BiFeO$_{4}$ in No. 13, start: HSE06 / G₀W₀@HSE06 / HSE06+G0W0 band gap: 1.74 eV / minimum spin-conserving direct band gap (HSE06+G0W0): 1.74 eV / energy separation between spin-up and spin-down conduction band minima from one-shot GW on HSE06: 0.00 eV / valence band edge spin splitting (HSE06+G0W0): 0.00 eV